{"formula": "half-Heusler HfRhBi", "xc": "DFT-PBE", "density [g/cm³]": 12.28, "cohesive energy [eV/atom]": 5.51}
{"formula": "InCrO3", "sg": "R-3, no. 148", "xc": "r2SCAN+U", "calculated band gap [eV]": 2.30}
{"formula": "KCN", "sg": "P4mm, no. 99", "xc": "DFT-HSE06", "calculated band gap [eV]": 5.74}
{"formula": "Na4Mn3Si2O9", "sg": "P-62m, no. 189", "xc": "r2SCAN+U, by a search for non-collinear orders", "net moment with spins free to turn [μB per formula unit]": 0.00}
{"formula": "KCdSb", "sg": "P-6m2, no. 187", "xc": "HSEsol", "formation energy [eV/atom]": -0.43}
{"formula": "tetragonal double perovskite Cs2AgAuCl6", "xc": "HSEsol", "calculated least direct gap [eV]": 1.58, "calculated band gap with spin-orbit coupling [eV]": 1.57, "density [g/cm³]": 4.46, "energy above competing phases [meV/atom]": -14}
{"formula": "Ti2TaSi6", "sg": "Cmcm, no. 63", "xc": "DFT-r2SCAN", "density [g/cm³]": 5.72, "cohesive energy [eV/atom]": 5.49, "states at Fermi level [per eV per atom]": 0.341}
{"formula": "LiFe2Ga", "sg": "I4/mmm, no. 139", "xc": "DFT-r2SCAN", "volume [Å³/atom]": 12.3}
{"formula": "Ni3FeS4", "sg": "P-3m1", "xc": "DFT-r2SCAN", "density [g/cm³]": 5.24, "energy above competing phases [meV/atom]": 26, "cohesive energy [eV/atom]": 4.28, "states at Fermi level [per eV per atom]": 0.20}
{"formula": "HfFe6Be6", "sg": "Immm, no. 71", "xc": "DFT-r2SCAN", "magnetic moment [μB/atom]": 1.04}
{"formula": "Ca2MgN2", "sg": "I4/mmm, no. 139", "xc": "DFT-PBE", "volume [Å³/atom]": 17.2}
{"formula": "Li3Ti4O9", "sg": "C2/m, no. 12", "xc": "DFT-r2SCAN", "magnetic moment [μB/atom]": 0.00}
{"formula": "NH4VCl3", "sg": "P-43m, no. 215", "xc": "r2SCAN+rVV10", "largest atomic moment [μB]": 2.45, "magnetisation [T]": 0.00, "lead of parallel spins over the best other order [meV per magnetic atom]": -70}
{"formula": "Li2NiAlO4", "sg": "P2/c, no. 13", "xc": "r2SCAN+U", "volume [Å³/atom]": 8.2}
{"formula": "TaNiB", "sg": "Cmcm", "xc": "r2SCAN+rVV10", "formation energy [eV/atom]": -0.65}
{"formula": "RbCr2OF5", "sg": "I41md", "xc": "r2SCAN+U", "density [g/cm³]": 3.82, "energy above competing phases [meV/atom]": 43}
{"formula": "Cs2AuO2Br", "sg": "Cmcm, no. 63", "xc": "r2SCAN+rVV10", "volume [Å³/atom]": 26.1}
{"formula": "HClO", "sg": "P2_12_12_1, no. 19", "xc": "r2SCAN+D4", "density [g/cm³]": 1.54, "energy above competing phases [meV/atom]": 174}
{"formula": "half-Heusler MgCuSb", "xc": "DFT-r2SCAN", "density [g/cm³]": 5.88, "energy above competing phases [meV/atom]": -50, "cohesive energy [eV/atom]": 3.05, "states at Fermi level [per eV per atom]": 0.11}
{"formula": "Li5YbMgBi3", "sg": "I4mm, no. 107", "xc": "DFT-r2SCAN", "formation energy [eV/atom]": -0.64}
{"formula": "MnNiGe", "sg": "P4/nmm, no. 129", "xc": "DFT-r2SCAN", "formation energy [eV/atom]": -0.29}
{"formula": "TlMn3O6", "sg": "Cm, no. 8", "xc": "r2SCAN+U", "calculated band gap [eV]": 1.26}
{"formula": "NiMnF6", "sg": "R-3, no. 148", "xc": "DFT-r2SCAN", "bulk modulus [GPa]": 40}
{"formula": "MnAgAs", "sg": "P-62m, no. 189", "xc": "DFT-r2SCAN", "calculated band gap [eV]": 0.00}
{"formula": "Li3MgNi4O8", "sg": "C2/m, no. 12", "xc": "DFT-r2SCAN", "density [g/cm³]": 4.94, "energy above competing phases [meV/atom]": 19, "cohesive energy [eV/atom]": 4.66, "states at Fermi level [per eV per atom]": 0.06}
{"formula": "PbSe", "sg": "R3m, no. 160", "xc": "DFT-PBE", "magnetic moment [μB/atom]": 0.00}
{"formula": "BaThTa2O8", "sg": "I-4, no. 82", "xc": "DFT-r2SCAN", "formation energy [eV/atom]": -3.40}
{"formula": "LiCuSi", "sg": "P63/mmc", "xc": "DFT-r2SCAN", "magnetic moment [μB/atom]": 0.00}
{"formula": "Li8Co3S8", "sg": "R3m, no. 160", "xc": "DFT-r2SCAN", "volume [Å³/atom]": 17.9}
{"formula": "Ca3LuGeSi5", "sg": "Amm2", "xc": "DFT-r2SCAN", "formation energy [eV/atom]": -0.52}
{"formula": "Ba2Mn2P2O", "sg": "R-3m, no. 166", "xc": "DFT-HSE06", "band gap by HSE06 [eV]": 0.53}
{"formula": "Sr2Ag2In", "sg": "P4/mbm", "case": "element: H", "xc": "DFT-r2SCAN", "mean binding energy of H in the voids [eV per atom]": 0.24, "swelling on filling with H [%]": 4.9, "H atoms taken up per formula unit": 2, "energy above rivals once filled with H [meV per atom]": 175, "size of the change of volume for each H atom added [Å³]": 3.5}